r2SCAN+rVV10 predicts that Sb2TeCl [R-3m] has a calculated density of 5.23 g/cc, a decomposition energy ΔEd (compound minus competing phases) of 36 meV per atom and a cohesion energy of 2.74 eV per atom.

In experiments on OsSbS (P21/c), the density is 10.35 g/cm³ (arsenopyrite type, 298 K, X-ray density). r²SCAN gives OsSbS [P21/c] a calculated density of 10.19 g/cc, a decomposition energy ΔEd (compound minus competing phases) of -55 meV per atom and a cohesion energy of 4.83 eV per atom.